Calculated properties

[HSE06] tetragonal Ba2PdAu3Zn4 (#115): density of electronic states g(E) within roughly 0.4 eV on either side of the Fermi level = 0.392 states/eV per atom